crystal; space group; system; functional; bond length P-N (the shortest at the defect) [Å]
Si2N2O; Cmc21; P on Si's site next to P on Si's site, charge 0, C1 symmetry; RPBE at r²SCAN's lattice; 1.546